First-principles data

Q: What does rVV10 give for monoclinic In2BiSbSe4Te2 (Cm) (remark: doubtful: the gap is so narrow that the bands may be crossed or inverted)?
A: The calculated band-gap energy is 0.1 eV.

Task: estimate the DFT (LDA) result for tetragonal ZrMo5C6 (P4/mmm).
Answer: calculated band-gap energy 0.0 eV

Task: estimate the SCAN+rVV10 result for tetragonal CoRh2Zn (P4/mmm).
Answer: calculated band-gap energy 0.0 eV

Q: What does DFT (LDA) give for trigonal HfMoS2Te2 (P-3m1)?
A: The calculated band-gap energy is 0.0 eV.